Crystal & System & Theory & Remark & Barrier to jump into a neighbouring Mo vacancy [eV] \\
\hline
phosphorus in place of an molybdenum atom in amorphous MoN & mean over sites & r2SCAN & not checked against measurements; a learned potential made the glass; some hops don't start from their lowest state; some hops end in hardly any well; sites were chosen for an easy hop of the host's atom & 1.14 \\
tin in place of an molybdenum atom in amorphous Mo₂C & mean over sites & RPBE on r2SCAN geometries & not checked against measurements; a learned potential made the glass; only 2 sites gave a value; sites were chosen for an easy hop of the host's atom & 0.51 \\